Formula  Space group  Case  Functional  Remark  E_f [eV]
Sr2Au3Ga6  P31m, no. 157  neutral interstitial gallium, 33-atom host supercell, chemical potentials taken from the elemental phases  LDA  doubtful: it includes the strain energy of another functional's geometry  0.47
ordered Ga0.5Al0.5Sb  C222, no. 21  neutral antimony vacancy (site 1 of 2), 24-atom host supercell, chemical potentials taken from the elemental phases  r²SCAN  -  3.52
Ba4CaSn3O12  Im-3m, no. 229  neutral tin vacancy, 40-atom host supercell, chemical potentials taken from the elemental phases  r²SCAN  doubtful: it includes the strain energy of another functional's geometry  13.00
Ca2PdCuP2  P-6m2, no. 187  neutral oxygen at an interstitial site, 24-atom host supercell, chemical potentials taken from the elemental phases  SevenNet-0 (machine-learned potential)  -  -2.16
Y6NiSb2  P-62m, no. 189  neutral yttrium vacancy (11-fold site), 27-atom host supercell, chemical potentials taken from the elemental phases  HSE06  doubtful: it includes the strain energy of another functional's geometry  2.01
Sc8As4S3  C2/m, no. 12  neutral antisite arsenic on the sulfur sublattice (site 1 of 2), 30-atom host supercell, chemical potentials taken from the elemental phases  PET-MAD-S 1.6 (machine-learned potential)  -  1.24
Cd4SnGeO8  C2/m, no. 12  neutral interstitial germanium, 28-atom host supercell, chemical potentials taken from the elemental phases  PBEsol  -  1.29
AgCu2VSe4  P-42m  neutral Ag vacancy, 32-atom cell, from the pure elements  HSE06  doubtful: it includes the strain energy of another functional's geometry  1.09
SrB2MnO6  R-3, no. 148  neutral antisite manganese on the strontium sublattice, 40-atom host supercell, chemical potentials taken from the elemental phases  HSE06  -  3.89
SrCu  Pnma  neutral Sr interstitial, 32-atom cell, Sr-rich  r²SCAN  doubtful  2.03
Sc2S  P63mc, no. 186  neutral nitrogen at an interstitial site, 24-atom supercell, Sc-rich conditions  r²SCAN  -  -4.07
Ga2MnWO8  Cmmm, no. 65  neutral hydrogen at an interstitial site, 24-atom host supercell, chemical potentials taken from the elemental phases  LDA  doubtful: it includes the strain energy of another functional's geometry  -0.85
Ba2AgGa4Ge3  P-4m2, no. 115  neutral barium vacancy, 30-atom host supercell, chemical potentials taken from the elemental phases  optB88-vdW  doubtful: it includes the strain energy of another functional's geometry  2.92
Ta2Nb5  I4/mmm  neutral Ta vacancy, 35-atom cell, Nb-rich  r2SCAN+SOC  -  3.02
Zn7S5Se2  Imm2, no. 44  neutral sulfur vacancy (site 1 of 3), 28-atom host supercell, chemical potentials taken from the elemental phases  PET-OMat-S (machine-learned potential)  -  3.54
KLaIn2Cl6  R3, no. 146  neutral hydrogen at an interstitial site, 30-atom host supercell, chemical potentials taken from the elemental phases  LDA  doubtful: it includes the strain energy of another functional's geometry  1.46
SrHfB2C2  P-3m1, no. 164  neutral strontium vacancy, 24-atom host supercell, chemical potentials taken from the elemental phases  LAK  doubtful: it includes the strain energy of another functional's geometry  -2.43
SrScCuTe3  Cmcm, no. 63  neutral copper vacancy, 36-atom host supercell, chemical potentials taken from the elemental phases  vdW-DF3-opt1  doubtful: it includes the strain energy of another functional's geometry  0.27
ScTiMn4  F-43m, no. 216  neutral scandium vacancy, 24-atom host supercell, chemical potentials taken from the elemental phases  r²SCAN  doubtful  3.46
Pt2Ni2Cu2Al9  P-3m1, no. 164  neutral aluminum vacancy (next to 6 Al, 4 Cu and 1 Pt), 45-atom host supercell, chemical potentials taken from the elemental phases  HSE06  doubtful: it includes the strain energy of another functional's geometry  1.79
Pt3Cu2Al10  C2/m, no. 12  neutral interstitial aluminum, 45-atom host supercell, chemical potentials taken from the elemental phases  PBEsol  doubtful  0.01
La3VAlS7  P63  neutral S vacancy (site 1 of 3), 24-atom cell, from the pure elements  r²SCAN  not the ground state  4.39
Nb2TiC3  C2/m, no. 12  neutral antisite titanium on the niobium sublattice (site 2 of 3), 36-atom host supercell, chemical potentials taken from the elemental phases  PBEsol  -  -0.64
SrAuSi  P3m1, no. 156  neutral silicon vacancy, 54-atom host supercell, chemical potentials taken from the elemental phases  HSE06  doubtful: it includes the strain energy of another functional's geometry  0.80